Calculated properties

* bimolecular gas-phase abstraction step SiCl3 + SnCl4 → SiCl4 + SnCl3: transition-state theory with Eckart tunneling on r2SCAN-D4//ωB97X-D3(BJ) log₁₀ of the second-order rate constant (cm³ molecule⁻¹ s⁻¹) in the infinite-pressure limit at 100 °C -12.4, log₁₀ of the second-order rate constant (cm³ molecule⁻¹ s⁻¹) in the infinite-pressure limit at 200 °C -12.7, log₁₀ of the second-order rate constant (cm³ molecule⁻¹ s⁻¹) in the infinite-pressure limit at 300 °C -12.9, log₁₀ of the second-order rate constant (cm³ molecule⁻¹ s⁻¹) in the infinite-pressure limit at 400 °C -13.0
* the gas-phase silylation WBr5 + SiHCl3 → W(SiCl3)Br4 + HBr: transition-state theory with Eckart tunneling on PBE0-D3(BJ)//ωB97X-D3(BJ) (remark: not checked against measurements; strong spin-orbit coupling is left out) log₁₀ of the second-order rate constant (cm³ molecule⁻¹ s⁻¹) in the infinite-pressure limit at 100 °C -30.1, log₁₀ of the second-order rate constant (cm³ molecule⁻¹ s⁻¹) in the infinite-pressure limit at 200 °C -27.0, log₁₀ of the second-order rate constant (cm³ molecule⁻¹ s⁻¹) in the infinite-pressure limit at 300 °C -25.0, log₁₀ of the second-order rate constant (cm³ molecule⁻¹ s⁻¹) in the infinite-pressure limit at 400 °C -23.5
* gas-phase proton-transfer reaction SiH2I2 + CH3CH2OH → SiH2IOCH2CH3 + HI: transition-state theory with Eckart tunneling on ωB97M-V//ωB97X-D3(BJ) (remark: this method missed its lab check on rates) log₁₀ of the second-order rate constant (cm³ molecule⁻¹ s⁻¹) in the infinite-pressure limit at 100 °C -18.0, log₁₀ of the second-order rate constant (cm³ molecule⁻¹ s⁻¹) in the infinite-pressure limit at 200 °C -17.4, log₁₀ of the second-order rate constant (cm³ molecule⁻¹ s⁻¹) in the infinite-pressure limit at 300 °C -16.9, log₁₀ of the second-order rate constant (cm³ molecule⁻¹ s⁻¹) in the infinite-pressure limit at 400 °C -16.6
* vapor-phase exchange reaction [Sb(N(CH3)2)3] + BH3 → [SbH(N(CH3)2)2] + BH2N(CH3)2: transition-state theory with Eckart tunneling on ωB97M-V//ωB97X-D3(BJ) (remark: not checked against measurements; in ωB97M-V at 300 °C it's limited by collisions, so only an upper bound; overstated, as the saddle lies below the reactants) log₁₀ of the second-order rate constant (cm³ molecule⁻¹ s⁻¹) in the infinite-pressure limit at 100 °C -9.2, log₁₀ of the second-order rate constant (cm³ molecule⁻¹ s⁻¹) in the infinite-pressure limit at 200 °C -9.2, log₁₀ of the second-order rate constant (cm³ molecule⁻¹ s⁻¹) in the infinite-pressure limit at 300 °C -9.1, log₁₀ of the second-order rate constant (cm³ molecule⁻¹ s⁻¹) in the infinite-pressure limit at 400 °C -9.1
* gas-phase proton-transfer reaction SiH2I2 + PH3 → PH2SiHI2 + H2: transition-state theory with Eckart tunneling on PBE0-D3(BJ)//ωB97X-D3(BJ) (remark: the same calculation in ωB97M-V missed its lab check on rates) log₁₀ of the second-order rate constant (cm³ molecule⁻¹ s⁻¹) in the infinite-pressure limit at 100 °C -39.8, log₁₀ of the second-order rate constant (cm³ molecule⁻¹ s⁻¹) in the infinite-pressure limit at 200 °C -34.6, log₁₀ of the second-order rate constant (cm³ molecule⁻¹ s⁻¹) in the infinite-pressure limit at 300 °C -30.9, log₁₀ of the second-order rate constant (cm³ molecule⁻¹ s⁻¹) in the infinite-pressure limit at 400 °C -28.3
* bimolecular oxidative-addition reaction between IrH(PF3)3(g) and SiH2Cl2(g) producing IrH(SiH2Cl)Cl(PF3)3(g): transition-state theory with Eckart tunneling on PW6B95-D3(BJ)//ωB97X-D3(BJ) (remark: the same calculation in ωB97M-V missed its lab check on rates; may be far slower at low pressure) log₁₀ of the second-order rate constant (cm³ molecule⁻¹ s⁻¹) in the infinite-pressure limit at 100 °C -19.3, log₁₀ of the second-order rate constant (cm³ molecule⁻¹ s⁻¹) in the infinite-pressure limit at 200 °C -18.7, log₁₀ of the second-order rate constant (cm³ molecule⁻¹ s⁻¹) in the infinite-pressure limit at 300 °C -18.3, log₁₀ of the second-order rate constant (cm³ molecule⁻¹ s⁻¹) in the infinite-pressure limit at 400 °C -18.0
* gas-phase proton-transfer reaction SiHCl2OH + H2O → SiCl2(OH)2 + H2: transition-state theory with Eckart tunneling on ωB97M-V//ωB97X-D3(BJ) (remark: this method missed its lab check on rates) log₁₀ of the second-order rate constant (cm³ molecule⁻¹ s⁻¹) in the infinite-pressure limit at 100 °C -31.9, log₁₀ of the second-order rate constant (cm³ molecule⁻¹ s⁻¹) in the infinite-pressure limit at 200 °C -28.2, log₁₀ of the second-order rate constant (cm³ molecule⁻¹ s⁻¹) in the infinite-pressure limit at 300 °C -25.7, log₁₀ of the second-order rate constant (cm³ molecule⁻¹ s⁻¹) in the infinite-pressure limit at 400 °C -23.9
* gas-phase proton-transfer reaction Ta(CH3)Cl4 + HCl → TaCl5 + CH4: transition-state theory with Eckart tunneling on CCSD(T)//ωB97X-D3(BJ) (remark: the same calculation in ωB97M-V missed its lab check on rates; its basis overbinds saddles with such heavy atoms, so the barrier is probably too low) log₁₀ of the second-order rate constant (cm³ molecule⁻¹ s⁻¹) in the infinite-pressure limit at 100 °C -18.4, log₁₀ of the second-order rate constant (cm³ molecule⁻¹ s⁻¹) in the infinite-pressure limit at 200 °C -17.4, log₁₀ of the second-order rate constant (cm³ molecule⁻¹ s⁻¹) in the infinite-pressure limit at 300 °C -16.6, log₁₀ of the second-order rate constant (cm³ molecule⁻¹ s⁻¹) in the infinite-pressure limit at 400 °C -16.1